[PBEsol ΔSCF on r2SCAN+rVV10 geometries] bare NiSi(010), in the setting Pnma, whose b is the shortest axis, C atom (bonded to H, 2 C and Co; one of 2 alike) of intact adsorbed CoCp(CO)2, coverage 0.89 per nm² (remark: not checked against measurements; the thin slab distorts; the surface is metastable, as it has a lower form; partly dissociated, with a bond stretched by over 18%; a bond of the surface opens): core-level C 1s binding-energy shift (relative to C bonded to H, 2 C and Co in gaseous CoCp(CO)2, after adding the adsorbate-free surface's work function) = -2.10 eV
[ωB97M-V//ωB97X-D3(BJ)] gaseous BF2(PMe3), name: difluoro(trimethylphosphine)boron (remark: not checked against measurements): adiabatic ionization energy = 4.77 eV
[HSE06 (partly with r2SCAN force constants) + T-matrix and Boltzmann transport] 4H-SiC [No. 186], Zn substituting for Si (ZnSi), 4H phase, Si h-site, charge q = 0, 2 unpaired spins, defect density 1e20 cm⁻³, isotropic average (remark: the same calculation in r2SCAN missed its lab check; leaves out scattering by the defect's spin or reorientation; rough, as its electronic state depends on the k-points): lattice thermal conductivity at 200 K = 272 W/(m K), lattice thermal conductivity at 400 K = 127 W/(m K), lattice thermal conductivity at 600 K = 88.6 W/(m K)
[a collision-limit estimate on ωB97M(2)//PBE0-D3(BJ)] gas-phase reaction PMe2(OiPr) → PMe2 + OiPr (remark: not checked against measurements): log10 of an upper bound on the high-pressure rate constant in s⁻¹ (200 °C) = -20.9, log10 of an upper bound on the high-pressure rate constant in s⁻¹ (300 °C) = -13.8, log10 of an upper bound on the high-pressure rate constant in s⁻¹ (400 °C) = -8.9
[r2SCAN+rVV10//rev-vdW-DF2] solid Ru(C5Me5)(S2CNMe2)(CO), molecular crystal, space group P-1, Z = 4 in the primitive cell (remark: the same calculation in rev-vdW-DF2 missed its lab check on differences between like compounds): static sublimation energy (no vibrations) = 139.8 kJ/mol, sublimation enthalpy at 298 K (estimated as the static energy minus 2RT) = 134.9 kJ/mol
[HSE06] MAX-phase Mo₂GaC, cell and coordinates from the r²SCAN meta-GGA: ballistic conductance per area (across the (0001) plane) = 0.488 ×10¹⁵ S/m², ballistic conductance per area (across the (10-10) plane) = 0.870 ×10¹⁵ S/m², ballistic conductance per area (across the (11-20) plane) = 0.874 ×10¹⁵ S/m², ballistic conductance per area (across the (10-11) plane) = 0.861 ×10¹⁵ S/m²
[RPBE//r2SCAN+rVV10] Mo(110) with 0.9×10¹⁴ cm⁻² Cl adsorbed on the terrace, etch step *Mo + *Cl → MoCl(g) (the Mo is an adatom, and takes Cl from the terrace), A = 1.12 nm² per surface cell (remark: not checked against measurements): reaction energy (to the adsorbed products, before desorption) = 0.53 eV
[B3LYP-D4/C-PCM] first transition state in the aqueous cleavage of the Si-H bond of SiH2(GeH3)-H (a cluster model of SiGe) by F⁻, 3 further explicit waters, etchant at 1 mol/L, associative path; at this point: Si-F forms: Si-H distance (bond to the leaving group) = 1.481 Å, magnitude of the imaginary frequency = 114 cm-1, Si-F distance (forming bond) = 2.167 Å, angle between the forming bond and the bond to the leaving group = 81 degrees